PBE0-D3(BJ)//ωB97X-D3(BJ) predicts that the gas-phase dissociative ionization e⁻ + SnCl3(acac) → SnCl3⁺ + acac + 2 e⁻ (acac: acetylacetonato) (remark: not checked against measurements) has a 0 K thermochemical threshold energy of 11.66 eV.